DFT results

Compound, System, Method, Remark, Result
amorphous In-Ga-O with In:Ga = 1:5, "O atom (bonded to 1 In and 3 Ga; to 1 In and 2 Ga without the defect; 2.65 Å from the defect) at an O vacancy holding one H (charge -1; as H on metal; the missing O was bonded to 4 Ga; nearest metals Ga at 1.4 Å, Ga at 1.8 Å, Ga at 2.3 Å, Ga at 2.5 Å and Ga at 3.3 Å)", DFT-r2SCAN, "such values missed their lab check; a learned potential made the glass; it may ionize in a larger cell; metals trap two of the electrons, and in HSE06 such forms are almost never as stable as charge +1", electric quadrupole coupling constant C_Q of the O-17 nucleus 3.15 MHz; asymmetry η_Q of the quadrupole coupling tensor 0.60
a single Nb adatom at a close-packed step of Ir(100), -, transition-state theory on PBEsol with r2SCAN+rVV10's prefactor, the same calculation in r2SCAN+rVV10 missed its lab check on barriers, single-path rate of terrace migration by hopping at 25 °C 8e-10 s⁻¹; single-path rate of terrace migration by hopping at 100 °C 1.7e-05 s⁻¹; single-path rate of terrace migration by hopping at 250 °C 1.5 s⁻¹; single-path rate of terrace migration by hopping at 400 °C 800 s⁻¹